{"compound": "2H-MoS2", "space_group": "P63/mmc", "system": "C on S's site next to Se on S's site", "method": "r2SCAN meta-GGA", "remark": "C_S–Se_S(-2) has its parts in two layers", "minimum energy found with respect to the nearest pair for charge -2 and defect–defect distance 4.44 Å [eV]": 0.06, "minimum energy found with respect to the nearest pair for charge -2 and defect–defect distance 4.77 Å [eV]": 0.01}